With DFT-LDA, we obtain for the (001) surface of NpS2 (space group P4/nmm) (7.5 Å film) a net magnetic moment μ of 1.2 μ_B/atom. With HSE06 hybrid DFT, we obtain for MnRh₂Se₆ (space group P-1) a net magnetic moment μ of 0.3 μ_B/atom. Calculations on the (10-10) surface of CuAuO2 (space group P63/mmc) (10.3 Å film) with DFT (PBEsol) yield a net magnetic moment μ of 0.0 μ_B/atom. Calculations on a (10-11) slab of Pt₆Fe₇ (space group R-3m) (12.2 Å thick film) with BEEF-vdW yield a net magnetic moment μ of 1.7 μ_B/atom. Calculations on a (10-10) slab of Ni₃Sr₂ (space group P-3m1) (7.0 Å thick film) with r2SCAN+rVV10 yield a net magnetic moment μ of 0.3 μ_B/atom. With SOGGA, we obtain for a (100) slab of Ni₂NpGe₂ (space group I4/mmm) (4.0 Å thick film) (remark: not the ground state) a net magnetic moment μ of 0.8 μ_B/atom. With DFT (PBEsol), we obtain for a (100) slab of Ni₈PtCo₄ (space group C2/m) (11.7 Å thick film) a net magnetic moment μ of 1.0 μ_B/atom. Calculations on EuSeS (space group Cm) with DFT (PBEsol) yield a net magnetic moment μ of 2.0 μ_B/atom. Calculations on a (010) slab of iridium tetrafluoride (space group Fdd2) (14.3 Å thick film) with DFT (PBEsol) yield a net magnetic moment μ of 0.3 μ_B/atom. Calculations on a (010) slab of BiIn₂IrO₈ (space group Cmmm) (10.4 Å thick film) with HSE06 hybrid DFT (remark: not the ground state) yield a net magnetic moment μ of 0.2 μ_B/atom. Calculations on a (11-20) slab of Cd₂Gd (space group P6/mmm) (9.8 Å thick film) with r2SCAN meta-GGA yield a net magnetic moment μ of 2.8 μ_B/atom. With DFT-LDA, we obtain for IrNi4 (space group I4/m) (remark: doubtful: the smearing may have much effect on the result) a net magnetic moment μ of 0.0 μ_B/atom.